* Ac2Si2S7 (P-1): HSE06 hybrid DFT theoretical band-gap energy 3.54 eV
* GeW2AsSe4 (P-6): r2SCAN meta-GGA cell volume per atom 23.3 Å3/atom
* CoMnO4 (C2/c), (001) slab, on: anion: r²SCAN+U energy of adsorption E_ad of H bound to an anion -2.61 eV
* LiBa2Mg2Al5N8 (P42/m): HSE06 hybrid DFT E_form -1.11 eV atom⁻¹
* Ag2CdGeTeSe3 (Cm), Vac_{Ag}^0 center: r²SCAN+rVV10 total magnetic moment difference (cell with one vacancy minus perfect cell) 0.00 Bohr magnetons
* HgZn34PtTe36 (Pmm2): r2SCAN meta-GGA (remark: the magnetic order is undecided) net spin moment 0.01 Bohr magnetons per atom
* Be3TeSe2 (Imm2), (010) slab: r²SCAN+rVV10 surface formation energy 0.63 J/m²
* Ti9V5P7Te14 (P3c1): a learned potential, on a structure that the potential relaxed and DFT didn't equilibrium volume V_0 from ML force field relaxation only (no DFT relaxation) 21.76 Å3/atom, MLIP formation energy (MLIP-relaxed structure, no DFT relaxation) -0.803 eV atom⁻¹, MLIP energy above competing phases (MLIP-relaxed structure, no DFT relaxation) 58 meV/atom